First-principles data

## Co3 Nb2 Zn2 (space group R-3m), (10-11) facet, 10.7 Å thick layer
r2SCAN+rVV10 results
remark: doubtful: it includes the strain energy of another functional's geometry
surface energy: 2.6 J/m2

## Pd1 Rh1 Y2 (space group Fm-3m)
DFT (r2SCAN) results
density of states within about 0.2 eV of the Fermi level: 0.478 states/eV per atom
mean Fermi velocity: 7.122 10⁵ m/s

## C1 Mo2 Si1 (space group P-6m2), Nb replacing Mo (NbMo), 1 out of 18
DFT (PBEsol) results
density of states within about 0.4 eV of the Fermi level: 0.525 states/eV per atom

## Mg2 P4 Si1 Sn1 (space group I-4), (100) facet, 11.6 Å thick layer
hybrid DFT (HSE06) results
calculated band gap: 1.6 eV

## BaMnPF (space group P4/nmm), (100) surface, 5.9 Å film
r2SCAN+rVV10 results
net magnetic moment: 0.7 μB/atom

## Ag1 Hf1 Pd6 (space group P4/mmm)
DFT (PBEsol) results
density of states within about 0.4 eV of the Fermi level: 0.801 states/eV per atom

## Ag2 Ge1 S2 Se1 (space group Cmc21), (100) facet, 11.8 Å thick layer
HSE12s results
calculated band gap: 2.2 eV

## Pb4 S3 Se1 (space group R-3m), Sn replacing Pb (SnPb) (next to 6 S), 1 out of 16
vdW-DF results
calculated widest gap near the Fermi level: 0.390 eV
calculated gap between filled and empty levels: 0.390 eV